Simulation summary

Compound, Symmetry, Case, Theory, Remark, Result
gallium arsenide (GaAs), -, "Te-Be pair (Te_As–Be_Ga), charge 0, C3v symmetry, local vibrational mode: the highest of 2, 2-fold degenerate", HSE06 at r2SCAN's lattice, -, "harmonic vibrational frequency (64-site supercell, single k-point) 511 cm⁻¹"
"gallium zinc oxide (amorphous, 1 Ga per 1 Zn)", -, "O atom (bonded to 2 Ga and 1 Zn at 1.84 to 1.97 Å) (the lower in coupling of 2 such), sample 5, generated by quenching, no defect introduced", DFT-r2SCAN, such values missed their lab check; a learned potential made the glass, C_Q(¹⁷O) 4.88 MHz; quadrupole asymmetry parameter η 0.13
polar orthorhombic HfO2 (space group Pca2_1) with 6.25% of the cations replaced by Y and 3.12% of the anions replaced by H, -, "zero stress, single Hf30Y2O62H2 SQS, single domain, axis 1 ∥ long axis, axis 3 ∥ P (fluorite reference)", DFT-PBEsol, not checked against measurements, "piezo coefficient d33 -2.0 pm/V; piezo coefficient d31 -2.3 pm/V; piezo coefficient d32 -1.9 pm/V; piezo coefficient d15 -2.2 pm/V; piezo coefficient d24 7.2 pm/V; effective thin-film piezoelectric constant d33,f, clamped in plane, along c -3.41 pm/V"
hexagonal lanthanum oxide, -, "Ni dopant on a La site, defect charge -1, total spin 1, approximate point group C3v", PBEsol on HSE06 geometries, -, total net spin on lanthanum atoms 0.02 electrons; total net spin on nickel atoms 1.56 electrons; total net spin on oxygen atoms 0.41 electrons
Ir, Fm-3m, "cleavage on the (210) plane, cut between atomic planes 0.86 Å apart", DFT-r2SCAN, -, traction at a rigid opening displacement of 1.05 Å 33.4 GPa; traction at a rigid opening displacement of 1.4 Å 27.4 GPa; traction at a rigid opening displacement of 1.9 Å 17.7 GPa; traction at a rigid opening displacement of 2.6 Å 7.57 GPa; traction at a rigid opening displacement of 3.6 Å 1.86 GPa
α-cristobalite SiO2(101) with a single-silanol density of 4.9 nm⁻², -, "band of the Si-O stretch of OH bonded to Si (mixed with the bend of OH bonded to Si; motion of the slab's own bonds; 9 modes per cell) at the reacting site before the step O-SiMe3* + AlCl3 → O-AlCl2* + SiMe3Cl (earlier: SiMe3(NMe2) binds at O-H and loses NMe2 as HNMe2), computational cell 1.6 nm² in area", rev-vdW-DF2, not checked against measurements, per-cell infrared absorption intensity for light polarized normal to the surface 580 km/mol
Al2O3/4H-SiC(0001) interface, -, Al atom (bonded to 2 O at 1.77 to 1.78 Å and 1 C at 1.97 Å; 1.9 Å from the defect's centre; 1.1 Å into the amorphous Al2O3 from the interface at the C face (000-1) of 4H-SiC) at an O vacancy (charge 0; 1.8 Å into the amorphous Al2O3 from the interface at the C face (000-1) of 4H-SiC) in a stack, PBEsol ΔSCF on HSE06 geometries, atoms' shifts narrowly missed their lab check; one small model of the interface; the frozen core made Al's shifts 12% off in test molecules, "Al 2p binding energy shift relative to the average inside the defect-free amorphous Al2O3 -0.86 eV; Al 2p core-level shift in the initial-state approximation, relative to the average for atoms inside the amorphous Al2O3 in the absence of the defect 0.14 eV; final-state contribution to the Al 2p core-level shift relative to the mean line inside defect-free amorphous Al2O3 -1.00 eV"
TaCl5 adsorbed on bare AlN(10-10), -, "coverage 1.08 per nm², intact", ωB97M-V//r2SCAN+rVV10, "not checked against measurements; partly dissociated, with a bond stretched by over 18%; at best metastable, as a reacted form is lower in r2SCAN+rVV10", adsorption energy (negative if bound) -5.80 eV
"aqueous conversion of [Zr(C6H5O)(OH)3(H2O)2] (distorted octahedral, singlet, ligand bound by 1 phenolic O) to [Zr(C6H5O)(OH)3(H2O)3] (pentagonal bipyramidal, singlet, ligand bound by 1 phenolic O)", -, "balanced by liquid water; ligand, in any protonation state: phenolate", r2SCAN-D4/SMD//B3LYP-D4 with no outer waters, not checked against measurements, standard Gibbs free energy change at 25 °C 34.0 kJ mol⁻¹
gaseous Bi2(Et)4Te, -, corresponding to the crystal of space group P43212 with a primitive cell of 4 formula units, rev-vdW-DF2, -, total dipole moment μ_tot 2.17 D; lowest harmonic vibrational wavenumber 9 cm⁻¹; ⟨Bi–Te⟩ 2.879 Å; ⟨Bi–C⟩ 2.301 Å
ordered Hf0.5Zr0.5O2, #7, "H-C pair (H_i–C_O), 2Hf+1Zr-coordinated O site (mean 2.11 Å), net spin polarization 1 μB in the 0 charge state and 0 μB in the -1 charge state, -1 state taken in its metastable configuration", HISS, one charge is never the lowest (negative U); such values missed their lab check, "E_em for electron capture at q = 0 (vertical, if radiative) 1.82 eV; vertical electron photoionization energy of the defect in charge state -1 4.23 eV"
"indium gallium oxide (amorphous, 1 In per 5 Ga)", -, "O atom (neighbours Ga at 1.84 Å (which has 4 O), Ga at 1.89 Å (4 O), Ga at 1.95 Å (5 O); 2.71 Å from the defect) at an O vacancy (charge 0; the missing O was bonded to 3 Ga; nearest metals Ga at 1.5 Å, Ga at 1.8 Å, Ga at 2.4 Å, Ga at 2.9 Å and In at 3.6 Å), smeared by 1 eV, energy axis anchored to the peak position measured for ZnO", r2SCAN with half a core hole, such values missed their lab check; a learned potential made the glass, O K-edge absorption threshold (taken at a cross-section of 0.25 Mb) 533.02 eV; centroid energy of the O K-edge absorption spectrum between 528 and 548 eV 539.12 eV; energy position E_max of the only O K-edge XAS maximum 535.4 eV